A surface O atom (bonded to Si, and to W of the adsorbate; 0.1 Å above the adsorbate-free surface's top heavy atom) beside the adsorbed product of the step O-WF5* + H2O2 → O-WF4(OOH)* + HF (earlier: WF6 binds at O-H and loses F as HF) on hydroxylated α-cristobalite SiO₂(101) (single silanols, 4.9 OH/nm²) (surface coverage 0.61 nm⁻²) was studied in PBEsol ΔSCF on r2SCAN+rVV10 geometries (remark: its lab check passed, but had no case like this; the product may have lower forms), where its EB(O 1s) (adsorbate-free surface E_vac = 0, calibrated to one experimental line) equals 538.14 eV and its O 1s chemical shift referenced to the substrate's own O 1s line equals 0.20 eV.
Within PBEsol ΔSCF on r2SCAN+rVV10 geometries, a surface O atom (bonded to 3 Hf, and to C of the adsorbate; 1.0 Å below the adsorbate-free surface's top heavy atom) beside intact adsorbed COS on hydroxylated monoclinic HfO₂ (1̄11) facet with 2.3 terminal OH and 2.3 μ-OH groups per nm² (surface coverage 0.76 nm⁻²) (remark: its lab check passed, but had no case like this; at best metastable, as a reacted form is lower) is found to have an EB(O 1s) (adsorbate-free surface E_vac = 0, calibrated to one experimental line) of 537.46 eV and an O 1s chemical shift referenced to the substrate's own O 1s line of 2.12 eV.